Computed values

With PBEsol, we obtain for gallium vanadate [P1] (remark: doubtful) an effective mass of electrons of 5.67 m₀. With LDA+U, we obtain for LuScCu2O2Se2 [P4mm] ([110] axis strained uniaxially by -4.5%) an effective mass of electrons of 1.00 m₀. With HSE06, we obtain for Cs2BaPb2Te4 [C2/m] (+3.6% shear, axes [001] and [010]) an effective mass of electrons of 0.30 m₀. With PBEsol, we obtain for KRb3Li4Te4 [I4mm] (-0.5% isotropic strain within the (001) plane) an effective mass of electrons of 0.23 m₀. Calculations on CaMnCl6 [R-3] with PBEsol (remark: doubtful) yield an effective mass of electrons of 2.58 m₀. With LDA, we obtain for C5H9NO6S [P-1] (remark: doubtful) an effective mass of electrons of 5.99 m₀. Calculations on GeBi2Te4 [R-3m] (+2% biaxial strain in the (10-10) plane, other dimensions held) with rVV10 yield an effective mass of electrons of 0.13 m₀. With AK13, we obtain for RaMnTeO6 [P312] (remark: doubtful) an effective mass of electrons of 1.56 m₀. Calculations on LiAgPb2S3 [Cm] with HSE06 yield an effective mass of electrons of 0.30 m₀. With HISS, we obtain for In6GaSb7 [R3] an effective mass of electrons of 0.04 m₀. Calculations on TlVF8 [Amm2] ([001] axis strained uniaxially by +1%) with PBEsol yield an effective mass of electrons of 0.50 m₀. Calculations on H4MnO2Cl2 [C2/m] ([001] axis strained uniaxially by -3%) with PBEsol (remark: not the ground state; doubtful) yield an effective mass of electrons of 2.00 m₀.